r2SCAN gives Ba4Rh2In3 in C2/m, monoclinic a DOS at EF of 0.58 per eV per atom.

r2SCAN+U gives EuMg(CO3)2 in R-3, rhombohedral a mean local plus induced spin moment per Eu atom of 7 μ_B.

r2SCAN predicts that CaLa4Au5 in P4/mmm has a La 5d PDOS per atom integrated over occupied states of 2.3, a band center ε_5d − EF of occupied La states of -2.43 eV, a La 4f PDOS per atom integrated over occupied states of 0.2, a band center ε_4f − EF of occupied La states of -2.13 eV, an Au 5d PDOS per atom integrated over occupied states of 9.6 and a band center ε_5d − EF of occupied Au states of -4.82 eV.

HSE06 gives Ni5SnSi in P4/mmm, tetragonal a theoretical band gap Eg of 0.00 eV.